Computed values

Task: estimate the r²SCAN+rVV10 result for the reaction OH* + H2O2 → OOH* + H2O (surface group's replacement) on OH-terminated anatase TiO2(001) with 4.7 terminal OH groups per nm² (1.28 nm² surface cell).
Answer: new Ti-O bond length in the product 1.87 Å